First-principles data

crystal; case; method; remark; result
a-InGaZnO (In:Ga:Zn = 2:1:3); Zn atom (bonded to 4 O at 1.92 to 2.05 Å), non-defective cell, melt-quench realization 6; HSE06 on r2SCAN geometries; "such values missed their lab check; a learned potential made the glass"; quadrupole coupling C_Q of ⁶⁷Zn 15.4 MHz
indium zinc oxide (amorphous, 1 In per 3 Zn); "Zn atom (bonded to 5 O; 3.75 Å from the defect) at interstitial H (charge -1; as H on metal; nearest metals Zn at 1.6 Å, Zn at 1.7 Å, Zn at 2.0 Å, Zn at 2.6 Å and Zn at 3.4 Å)"; r2SCAN; "such values missed their lab check; a learned potential made the glass; usually not the lowest form at this charge; the sign means little, as η is near 1"; "quadrupole coupling C_Q of ⁶⁷Zn -16.7 MHz; field-gradient asymmetry η 0.93"
gallium zinc oxide (amorphous, 1 Ga per 5 Zn); "Zn atom (bonded to 4 O; 3.04 Å from the defect) at interstitial H (charge -1; as H on metal; nearest metals Zn at 1.7 Å, Zn at 2.0 Å, Zn at 2.4 Å, Zn at 2.5 Å and Zn at 2.9 Å)"; LAK on r2SCAN geometries; "such values missed their lab check; a learned potential made the glass; usually not the lowest form at this charge; the sign means little, as η is near 1"; quadrupole coupling C_Q of ⁶⁷Zn -21.3 MHz
amorphous In-Ga-Zn oxide (In:Ga:Zn = 5:1:6); Zn atom (bonded to 4 O at 1.96 to 2.12 Å), defect-free, quenched sample 6; HSE06 on r2SCAN geometries; "such values missed their lab check; a learned potential made the glass"; quadrupole coupling C_Q of ⁶⁷Zn 17.3 MHz